Calculated properties

crystal; space group; case; method; remark; result
homogeneous gas-phase protolytic reaction between GeH₄ and (CH₃)₂NNH₂ producing GeH₃NHN(CH₃)₂ and H₂; -; -; PW6B95-D3(BJ)//ωB97X-D3(BJ); the same calculation in ωB97M-V missed its lab check on activation energies; enthalpy of the singlet transition state relative to the separated reactants at 298 K 201.3 kJ mol⁻¹
layered hexagonal (held flat) AlN with Ca on 16.7% of the cation sites and Ti on 16.7% of the cation sites; -; clamped to the wurtzite phase's (0001) plane at +1% biaxial strain, one quasi-random Al32Ca8Ti8N48 cell; HSE06 on r²SCAN+rVV10 geometries; not checked against measurements; "VBM relative to the wurtzite film's VBM (anion-aligned) 0.49 eV; conduction-band minimum (CBM) position vs. that of the WZ film, with energies lined up at the anions -0.50 eV"
bare Cu(100); -; "C atom (in C2H6N; bonded to 3 H and N; one of 2 alike) of the adsorbed product of the step Ti(NMe2)4 → Ti(NMe2)3* + NMe2*, coverage 0.99 per nm²"; r²SCAN+rVV10; the product may have lower forms; "bond length d(C-H) 1.10 Å; bond length d(C-N) 1.46 Å; height z (z = 0 at the top heavy atom of the adsorbate-free surface) 2.6 Å"
homogeneous gas-phase protolytic reaction between TaF₅ and PH₃ producing Ta(PH₂)F₄ and HF; -; -; transition-state theory with Eckart tunneling on ωB97M-V//ωB97X-D3(BJ); this method missed its lab check on rates; "log₁₀ of the second-order rate constant (cm³ molecule⁻¹ s⁻¹) in the infinite-pressure limit at 100 °C -30.5; log₁₀ of the second-order rate constant (cm³ molecule⁻¹ s⁻¹) in the infinite-pressure limit at 200 °C -26.8; log₁₀ of the second-order rate constant (cm³ molecule⁻¹ s⁻¹) in the infinite-pressure limit at 300 °C -24.4; log₁₀ of the second-order rate constant (cm³ molecule⁻¹ s⁻¹) in the infinite-pressure limit at 400 °C -22.6"
gaseous ZnMe(NCO); -; name: (isocyanato)(methyl)zinc; binary-encounter-Bethe (BEB) theory on G0W0 levels//ωB97X-D3(BJ); not checked against measurements; electron impact energy at maximum σ_ion 90 eV
a-InGaZnO₄ surface at a coverage of 6.9 OH/nm²; -; "band of the Ga-O stretch of OH bonded to Ga (the higher in wavenumber of 2 such; one mode per cell) at the reacting site before the step O-H* + O-AlMe2* → (O)2AlMe* + CH4 (earlier: AlMe3 monomer binds at O-H and loses Me as CH4), simulation cell of 1.2 nm²"; r²SCAN+rVV10; "one small patch, and a learned potential made the glass; noisy force constants"; "bond-projected interatomic force constant in Cartesian coordinates 19.5 eV/Å²; relative weight of the specified vibration in the band 77 %"
ordered inverse spinel Zn₂SnO₄; #91; substitutional Na impurity at the Sn site (Na_Sn), under the most favourable growth conditions for the dopant, Δμ_Na = -2.42 eV and Δμ_Sn = -3.41 eV relative to the elemental phases; r²SCAN with HSE06 band edges; not checked against measurements; "formation energy E_f of the defect with charge 0 for a Fermi level at the top of the valence band 4.90 eV; formation energy E_f of the defect with charge -1 for a Fermi level at the top of the valence band 6.53 eV; formation energy E_f of the defect with charge -2 for a Fermi level at the top of the valence band 8.26 eV; formation energy for E_F in the middle of the band gap 4.89 eV"
decomposition of surface-bound HCOOH to surface-bound COOH and H on Mo(110) with 1.8 coadsorbed CH₂CHCHCH₂ per nm²; -; A = 1.12 nm²; rev-vdW-DF2; "not checked against measurements; the layer has a lower arrangement that the search missed"; Δ_rE for separately adsorbed species -0.67 eV
4H-SiC; -; substitutional S impurity at the C site neighboring a Si vacancy (S_C–V_Si), 4H polytype, charge -1, spin 1/2, on the hexagonal site of C and the quasi-cubic site of Si, about C1 symmetry, nucleus: C with 4 Si at 1.87 to 1.91 Å, 2.91 Å from the atom with the most spin; r²SCAN on HSE06 geometries; in a test radical the isotropic part was over 25% off the all-electron value; "isotropic HFCC for ¹³C 20.4 MHz; ¹³C anisotropic hyperfine parameter b (A∥ = a + 2b) 5.11 MHz"
gas-phase ligand-exchange reaction MoO₂(CH₃)Br + Al(CH₃)₃ → MoO₂(CH₃)₂ + Al(CH₃)₂Br; -; -; transition-state theory with Eckart tunneling on PBE0-D3(BJ)//ωB97X-D3(BJ); "not checked against measurements; a lower saddle may exist; overstated, as the saddle lies below the reactants"; "log₁₀ of the second-order rate constant (cm³ molecule⁻¹ s⁻¹) in the infinite-pressure limit at 100 °C -10.8; log₁₀ of the second-order rate constant (cm³ molecule⁻¹ s⁻¹) in the infinite-pressure limit at 200 °C -11.9; log₁₀ of the second-order rate constant (cm³ molecule⁻¹ s⁻¹) in the infinite-pressure limit at 300 °C -12.6; log₁₀ of the second-order rate constant (cm³ molecule⁻¹ s⁻¹) in the infinite-pressure limit at 400 °C -13.1"
γ-InSe (R3m) with N on 2% of the Se sites (3.4×10²⁰ cm⁻³); -; bulk layered crystal, periodic array of neutral dopants, site beside 3 In (in its layer's lower half, along z), at the undoped r2SCAN+rVV10 lattice, site symmetry 3m, no spin-orbit coupling; r²SCAN on r²SCAN+rVV10 geometries; "not checked against measurements; another form is close in energy, and other methods may prefer it; its carriers are neither clearly free nor bound; the valence band edge is ill-defined"; "calculated average minority-spin N p-level energy in the gap above the valence-band edge 0.14 eV; calculated bottom of the minority-spin nitrogen p level in the gap above the valence band edge 0.08 eV; calculated upper edge of the minority-spin N p in-gap level relative to the VBM 0.18 eV; occupation of the N p level in the gap, minority spin 2.0 %; N weight of the minority-spin N p gap level 36 %"
vacant As site close to the coherent, pseudomorphic In₀.₅Al₀.₅As/In₀.₅Ga₀.₅As(001) interface; -; 8.1 Å into the In0.5Al0.5As from interface 2, at a site bonded to 2 Al + 2 In, Fermi level at the VBM of In0.5Ga0.5As, against grey As; HSE06; "one site in one model; the defect moves or rebonds away from this site; not converged with the cell's size; not checked against measurements"; formation energy of the -3 charge state 6.50 eV
a 2-atom Mn cluster on bare Si(100), with buckled dimers (p(2×2)); -; lowest form found, unreacted with the surface; rev-vdW-DF2; "the same calculation in r2SCAN+rVV10 missed its lab check; the intact adatom is only metastable"; "−E_form per atom of the adsorbed cluster, relative to isolated adatoms (positive = stable) 0.12 eV; energy required to detach a single atom from the cluster onto the bare surface as an isolated adatom 0.24 eV"
perovskite BaZrO3 with 2 N for O and 1 O vacancy in 8 formula units; -; lowest arrangement found, stress-free, space group Pm, pseudocubic axes a ≤ b ≤ c, single domain at 0 K and fixed strain; r²SCAN+rVV10 with PBEsol's Born charges and ε∞; "this method missed its lab check; functionals disagree on whether it's polar"; "smallest principal component of the static permittivity tensor 38.9; middle eigenvalue of the static dielectric tensor 39.6; static dielectric constant κ along the highest-permittivity principal axis 40.9"
alpha-Ga₂O₃; #167; substitutional Mg impurity at the Ga site (Mg_Ga), charge state +1, free-carrier scattering neglected, defect concentration 1 × 10²⁰ cm⁻³, directionally averaged; r²SCAN + T-matrix and Boltzmann transport; this method missed its lab check on dopants that give free carriers; lattice thermal conductivity κ_L at 300 K in the mass-only approximation for defect scattering 15.9 W/(m K)
BPSG oxide with atomic ratios B/Si = 3/14 and P/Si = 2/14 (simulation cell Si₂₈B₆P₄O₇₅); -; reaction Si-O + HBr → Si-Br + H-O of one molecule with one Si-O bond, one typical bond, r = 1.63 Å, θ(Si–O–Si) = 141°, nearest neighbors of attacked Si: 4 O, of leaving O: 2 Si; transition-state theory on r²SCAN+rVV10; "not checked against measurements; the glass is a bond-switching model; may be several orders of magnitude too high; no tunnelling or back reaction"; "intrinsic rate constant at 25 °C with the molecule in place at the bond (log10 of the value in s⁻¹) -18.9; base-10 logarithm of the per-bond reaction rate in s⁻¹ under equilibrium with the gas phase (p = 1 bar, T = 25 °C) -25.9"
amorphous phase of In-Ga-Zn-O with 1:4:1 cation stoichiometry; -; "O atom (of a hydroxyl; neighbours Ga at 1.91 Å (which has 4 O), Ga at 1.98 Å (4 O); H at 0.988 Å; 0.99 Å from the defect) at interstitial H (charge -1; as a hydroxyl; nearest metals Ga at 2.5 Å, Ga at 2.5 Å, Ga at 2.7 Å, Ga at 2.9 Å and Zn at 2.9 Å)"; HSE06 ΔSCF on r²SCAN geometries; "a learned potential made the glass; metals trap two of the electrons, and in HSE06 such forms are almost never as stable as charge +1; includes a lasting rearrangement of the glass; without the cell's charged background, about 0.2 eV higher per unit of positive charge"; O 1s core-level binding energy shift relative to the O average in the defect-free film 1.11 eV
elementary step Co(CO)₃(NO)* → Co(CO)₂(NO)* + CO* over the Al/Co termination of CoAl(110) after deposition of 14.3 Al atoms per nm²; -; A = 0.91 nm²; harmonic transition-state theory on RPBE//rev-vdW-DF2; "the surface itself rearranges; only an estimate, as no saddle converged; may be too fast, as any rise to the separated fragments isn't counted"; log₁₀ of the surface reaction probability per collision from the gas phase at 300 °C 0.0
F hopping along the Cu/TiN coincidence interface (Cu(111) ∥ TiN(111), N-terminated); -; 4:3 lattice match, 30° rotation, strains of -2.4% and -2.4% in TiN; r2SCAN; "this method missed its lab check; an idealized interface; some host atoms leave their sites in the lowest form"; energy of F in the interstitial position above its ground-state configuration there 1.31 eV
zircon-type ZrSiO₄; -; substitutional P impurity at the Si site neighboring a substitutional Y impurity at the Zr site (P_Si–Y_Zr), charge +1, spin 1/2, about Cs symmetry, nucleus: O with 1 Si at 1.59 Å, 1 Zr at 2.14 Å and 1 Y at 2.35 Å, 2.52 Å from the atom with the most spin; r²SCAN on HSE06 geometries; -; "¹⁷O nuclear quadrupole coupling e²Qq/h -2.58 MHz; spin-up minus spin-down electron count in the atom's Voronoi cell 0.040 electrons"
Ni(CH₂CHCH₂)₂ on Ni-terminated δ-Ni₂Si(100) (b < a < c setting) with 7.6 H nm⁻² preadsorbed; -; A = 1.05 nm²; r²SCAN+rVV10//rev-vdW-DF2; "the same calculation in rev-vdW-DF2 missed its lab check on clean surfaces; it binds differently on the clean surface"; E_ads − E_ads(clean surface), positive if weaker 0.76 eV
amorphous phase of In-Ga-Zn-O with 1:2:1 cation stoichiometry; -; "Ga atom (neighbours O at 1.88, 1.95, 1.99, 2.01 and 2.04 Å; nearest metal Ga at 2.96 Å; 1.82 Å from the defect) at an O vacancy (charge +1; the missing O was bonded to 3 Ga; nearest metals Ga at 1.8 Å, Ga at 1.9 Å, Ga at 2.2 Å, Zn at 2.8 Å and Ga at 3.5 Å)"; LAK on r²SCAN geometries; "not checked against measurements; a learned potential made the glass; the isotropic part lacks core polarization; this form is never the stable one in HSE06"; "⁶⁹Ga isotropic hyperfine coupling constant 63.0 MHz; principal value of A(⁶⁹Ga) with the smallest magnitude 47.0 MHz; principal value of A(⁶⁹Ga) with the second-largest magnitude 49.0 MHz; ⁶⁹Ga hyperfine principal value (largest in magnitude) 94.0 MHz"
Ir(PF3)4 adsorbed on Ir(111) precovered with 5.0 O per nm²; -; 1.61 nm² cell; rev-vdW-DF2; "a pose with a barely broken bond is lower; an adsorbed state may be short-lived"; "shortest bond between an Ir atom of the adsorbate and an Ir atom of the surface 2.77 Å; d_min(F–Ir), adsorbate F to surface Ir 2.29 Å; d_min(P–Ir), adsorbate P to surface Ir 2.32 Å; longest iridium-phosphorus bond length in the adsorbate 2.36 Å; longest fluorine-phosphorus bond length in the adsorbate 1.72 Å"
wurtzite-structure GaN containing 8.33 at.% strontium and 8.33 at.% hafnium relative to total cations; -; single-domain, fully relaxed Ga₄₀Sr₄Hf₄N₄₈ supercell, one special quasi-random structure; PBEsol; the same calculation in r2SCAN+rVV10 missed its lab check; "piezoelectric coefficient d33 4.9 pm/V; piezoelectric coefficient d31 -2.3 pm/V; piezoelectric coefficient d15 -4.4 pm/V; effective piezoelectric coefficient d33,f of a clamped film along c 3.25 pm/V"
O interstitial near SiO₂ on polar-face 4H-SiC; -; 0.4 Å into the amorphous SiO2 from interface 2, the C face, (000-1), of 4H-SiC against SiO2, bonded to 1 C + 1 Si at charge +1, bonded to 3 Si at charge -2; HSE06; "one site in one model; this method missed its lab check"; isotropic HFCC (17O) of the atom with the largest spin population, charge state +1 -26.5 MHz
amorphous Ga-Zn oxide (Ga:Zn = 5:1); -; "Ga atom (bonded to 4 O; 2.03 Å from the defect) at an O vacancy (charge +2; the missing O was bonded to 3 Ga; nearest metals Ga at 2.0 Å, Ga at 2.2 Å, Ga at 2.2 Å, Ga at 3.1 Å and Ga at 3.6 Å)"; r2SCAN; "such values missed their lab check; a learned potential made the glass"; "gallium-71 quadrupolar coupling C_Q 22.0 MHz; electric-field-gradient (EFG) asymmetry η 0.64"
substitutional W on an Zn site near the amorphous HfO₂/amorphous InGaZn₄O₇ interface; -; 0.3 Å from interface 1 on the amorphous HfO₂ side; TASK; "one site in one model; one charge is only metastable; includes a wider rearrangement of the stack; the same calculation in HSE06 missed its lab check"; "E_t − E_v (+4/+3), a-InGaZn₄O₇ 2.34 eV; E_t − E_v (+3/+2), a-InGaZn₄O₇ 2.88 eV"
amorphous In-Ga mixed oxide with a molar In-to-Ga ratio of 2:1; -; "O atom (bonded to 2 In and 1 Ga; 3.99 Å from the defect) (the lower in shift of 2 such) at an O vacancy holding one H (charge -1; as H on metal; the missing O was bonded to 4 In; nearest metals In at 2.0 Å, In at 2.2 Å, In at 2.4 Å, In at 2.6 Å and Ga at 3.4 Å)"; r2SCAN; "not checked against measurements; a learned potential made the glass; it may ionize in a larger cell; metals trap two of the electrons, and in HSE06 such forms are almost never as stable as charge +1; includes a lasting rearrangement of the glass; without the cell's charged background, about 0.2 eV higher per unit of positive charge; with the core hole its sign may differ"; "O 1s XPS binding energy shift (initial-state approximation) referenced to the mean of all O sites in the defect-free film -0.54 eV; O 1s BE shift (initial state only, same atom, defective minus pristine) 0.11 eV"
monoclinic HfO₂; -; substitutional Si impurity at the Hf site neighboring a substitutional Si impurity at the Hf site (Si_Hf–Si_Hf), charge +1, spin 1/2, about C1 symmetry, nucleus: O with 3 Hf at 2.02 to 2.17 Å, 4.8 Å from the atom with the most spin; HSE06; -; "¹⁷O A-tensor eigenvalue of smallest magnitude -0.51 MHz; principal component of A(¹⁷O) with the second-largest magnitude -0.62 MHz; principal component of A(¹⁷O) with the largest absolute value -11.2 MHz; core correction A_1c to the ¹⁷O Fermi-contact hyperfine coupling 2.82 MHz"
cubic InP; #216; P-on-In antisite defect (P_In), spin-polarized, total moment 0 μB at charge state +2 and 1 μB at charge state +1; DD-r²SCAN; such values missed their lab check; "E_rel (q = +2, from the q = +1 geometry) 0.56 eV; Huang-Rhys parameter for charge state +2, from the relaxed geometry of charge state +1 25; effective mode energy in charge state +2, one-dimensional +2/+1 configuration coordinate 22 meV; E_rel (q = +1, from the q = +2 geometry) 0.30 eV; Huang-Rhys parameter for charge state +1, from the relaxed geometry of charge state +2 20; effective mode energy in charge state +1, one-dimensional +2/+1 configuration coordinate 14 meV"
surface dissociation step CH₂N(CH₂)CH₂CH₂N* + * → CH₂N(CH)CH₂CH₂N* + H* on Co/Si-terminated CoSi₂(110); -; -; harmonic transition-state theory on optB88-vdW//rev-vdW-DF2; the same calculation in rev-vdW-DF2 missed its lab check on barriers; "log10 of the forward rate constant in s⁻¹ at 200 °C 7.3; log10 of the forward rate constant in s⁻¹ at 300 °C 8.4; log10 of the forward rate constant in s⁻¹ at 400 °C 9.2; log10 of the reverse reaction rate per site in s⁻¹ at unit coverages and 300 °C 8.5"
bare GaN(10-10); -; "surface Ga atom (bonded to 3 N, and to Cl of the adsorbate; level with the adsorbate-free surface's top heavy atom; one of 2 alike) beside intact adsorbed TiCl4, coverage 1.01 per nm²"; r²SCAN on r²SCAN+rVV10 geometries; partly dissociated, with a bond stretched by over 18%; "ground-state QTAIM charge of Ga 1.59 e; atoms-in-molecules (AIM) charge on Ga with the core vacancy present and its charge counted 1.89 e"